Relaxed structures from a DFT study of the aqueous cleavage of the Ge-O bond of GeF3-OSiH3 (a cluster model of SiGe's oxide) by H3PO4; 3 further explicit waters

They can include metastable forms and fragments. Learned potentials proposed many of the starting structures.

The products' complex (3 F, 1 Ge, 12 H, 8 O, 1 P and 1 Si atoms, singlet), relaxed in B3LYP-D4 in a continuum of water:
26
pbc="F F F"
F 2.195 0.445 1.531
Ge 2.387 -0.512 0.05
F 3.016 -2.149 0.284
F 4.07 0.114 -0.139
O -0.673 1.886 0.14
Si 0.29 3.246 0.207
O 0.625 -1.259 0.389
P -0.395 -1.302 1.508
O -0.872 0.11 1.919
O 0.108 -2.01 2.813
O -1.572 -2.22 1.099
O -2.338 -1.927 -1.343
O 1.906 0.054 -1.545
O -0.795 0.302 -1.97
H -0.348 4.353 -0.546
H 1.628 2.973 -0.364
H 0.394 3.593 1.641
H -1.373 -0.48 -1.809
H -0.789 0.859 1.208
H 0.748 -1.511 3.353
H -2.131 -2.701 -1.894
H -1.9 -2.129 0.135
H 0.929 0.033 -1.692
H -3.296 -1.793 -1.434
H -0.758 1.362 -0.71
H -1.057 0.662 -2.831

An intermediate (3 F, 1 Ge, 12 H, 8 O, 1 P and 1 Si atoms, singlet), relaxed in B3LYP-D4 in a continuum of water:
26
pbc="F F F"
F 1.052 -0.075 2.966
Ge 0.043 0.902 1.907
F -1.597 0.311 1.663
F -0.491 1.939 3.28
O 0.706 2.254 0.977
Si 0.609 3.902 1.245
O 1.933 1.02 -1.211
P 0.707 0.014 -1.137
O 0.614 -0.316 0.475
O -0.579 0.646 -1.55
O 1.136 -1.266 -1.795
O -2.507 -1.248 -1.779
O 0.465 -2.673 1.084
O -0.693 -2.943 -2.111
H 1.256 4.516 0.064
H 1.339 4.274 2.477
H -0.805 4.329 1.336
H 1.803 1.765 -0.586
H 0.57 -1.396 0.738
H -1.907 -0.463 -1.66
H -1.532 -2.313 -1.986
H -2.973 -1.354 -0.934
H 0.086 -3.175 0.341
H 1.345 -3.058 1.238
H 0.129 -2.287 -2.024
H -0.709 -3.305 -3.015

An intermediate (3 F, 1 Ge, 12 H, 8 O, 1 P and 1 Si atoms, singlet), relaxed in B3LYP-D4 in a continuum of water:
26
pbc="F F F"
F -2.257 -0.406 -0.797
Ge -1.968 -0.148 0.907
F -2.616 1.309 1.612
F -3.317 -1.175 1.427
O -0.653 -0.955 1.722
Si 0.059 -2.465 1.571
O 1.906 1.61 0.855
P 1.037 1.064 -0.305
O -0.519 1.269 0.201
O 1.171 -0.365 -0.65
O 1.243 2.093 -1.438
O 1.107 0.822 3.139
O 0.273 1.446 -3.665
O -0.235 -1.102 -2.912
H -0.195 -3.007 0.22
H -0.537 -3.357 2.592
H 1.501 -2.289 1.831
H 1.65 1.284 1.804
H -0.785 2.195 0.361
H 0.931 1.462 -4.378
H 0.405 0.198 2.864
H 1.749 0.287 3.633
H 0.048 0.486 -3.522
H 0.861 1.837 -2.385
H 0.292 -0.963 -2.092
H -1.151 -1.129 -2.592
